DFT results

crystal  space group  case  observed  theory  remark  result
Al4Pt  I4/m, #87  -  -  PBE  doubtful: it includes the strain energy of another functional's geometry  ΔEf -0.38 eV/atom
α-tungsten monoboride  I41/amd, #141  -3% (001) biaxial strain, out-of-plane dimension fixed  -  PBEsol  -  density of states within about 0.2 eV of the Fermi energy 0.278 states/eV per atom
C  Fd-3m  -2% biaxial strain in the (001) plane  -  GFN1-xTB (tight binding)  -  lowest optical phonon frequency at Γ (imaginary shown as negative) 1355 1/cm
PbSrTe2  R-3m, #166  -  -  PBE  -  ΔEf -1.06 eV/atom
AlSc3O6  Cm, #8  -  -  MACE-MPA-0 (machine-learned potential)  without LO-TO splitting  highest phonon wavenumber at q = 0 (without LO–TO splitting) 674 1/cm
Sc3InN4  R-3m  -2% biaxial strain in the (0001) plane  -  PBEsol  -  a-axis lattice constant 3.143 Å; cell parameter along the c axis 31.42 Å; theoretical density 5.667 g/cm3; ⟨dNN⟩ 2.224 Å; shortest In–neighbor distance in the first coordination shell 2.284 Å; longest center-to-vertex distance in the In coordination polyhedron 2.284 Å
niobium monocarbide  P63/mmc, #194  -  NbC (Fm-3m): formation enthalpy = -33.2 kcal/mol (298 K)  PET-OMAD-S (machine-learned potential)  -  ΔEf -0.57 eV/atom
SnPtS4  P-3m1  -  -  LDA  -  calculated VBM–CBM gap 0.41 eV